Simulation summary

Task: estimate the MACE-MPA-0+D3(BJ) (machine-learned potential) result for BiSb3P4Te4 (P1, #1).
Answer: volume 28.2 Å³/atom

Task: estimate the optB88-vdW result for KNaSrSn (F-43m, #216) (in the unit cell of KNaCaSn).
Answer: calculated Eg 0.96 eV

Task: estimate the r2SCAN+SOC result for Sr3Zn3Bi2AsH3 (R3, #146).
Answer: formation energy -0.68 eV atom⁻¹

Task: estimate the r2SCAN+rVV10 result for Ge2S3Se (Pm, #6).
Answer: average Ge-site bond length (6 nearest neighbors) 2.444 Å

Q: What does r²SCAN give for V7Cr (I4/mmm, #139)?
A: The volume is 13.0 Å³/atom.

Task: estimate the r2SCAN+rVV10 result for SnWS4 (P2/m).
Answer: D_calc 5.627 g/cm^3, mean nearest-neighbor separation 2.435 Å, unit cell dimension a 5.655 Å, b-axis lattice constant 3.457 Å, unit cell dimension c 6.508 Å and β (conventional cell) 92.32 degrees

Task: estimate the vdW-DF-cx result for KCuS (Cmcm, #63).
Answer: calculated Eg 0.71 eV

Q: What does r²SCAN give for La3YS6 (P3m1, #156) (biaxially strained by -1% in the (11-20) plane)?
A: The calculated Eg (direct) is 2.534 eV.